Task: estimate the r2SCAN result for C$_{6}$La$_{3}$Y (R3c, #161).
Answer: net magnetization 0.00 μ_B/atom

Q: What does PBE give for Ni2BeSi (Fm-3m)?
A: The net magnetization is 0.00 μ_B/atom.

Q: What does r2SCAN+D4 give for GaS (C2/m)?
A: The net magnetization is 0.00 μ_B/atom.

Q: What does r2SCAN give for La$_{2}$O$_{10}$SrTi$_{3}$ (Cmcm, #63)?
A: The net magnetization is 0.00 μ_B/atom.

Q: What does r2SCAN+rVV10 give for AgGaHgSe$_{3}$ (C2, #5)?
A: The net magnetization is 0.00 μ_B/atom.

Q: What does HSE06+D3 give for Br$_{14}$Pb$_{5}$Sr$_{3}$Te (Pm, #6)?
A: The net magnetization is 0.00 μ_B/atom.

Q: What does r2SCAN+rVV10 give for rock-salt caesium chloride (Fm$\bar{3}$m, #225)?
A: The net magnetization is 0.00 μ_B/atom.

Task: estimate the r2SCAN result for B$_{2}$Ba$_{2}$CaO$_{6}$ (C2/m, #12).
Answer: net magnetization 0.00 μ_B/atom

Q: What does rev-vdW-DF2 give for Cl$_{2}$Hf$_{2}$N (R$\bar{3}$m, #166)?
A: The net magnetization is 0.00 μ_B/atom.

Q: What does r2SCAN+rVV10 give for Ba2PtI2 (R-3m)?
A: The net magnetization is 0.00 μ_B/atom.

Task: estimate the r2SCAN result for K$_{2}$PdSe$_{2}$ (Cmc2$_{1}$, #36).
Answer: net magnetization 0.00 μ_B/atom

Q: What does r2SCAN give for Al$_{3}$CoGe$_{2}$Ru$_{2}$ (P$\bar{1}$, #2)?
A: The net magnetization is 0.00 μ_B/atom.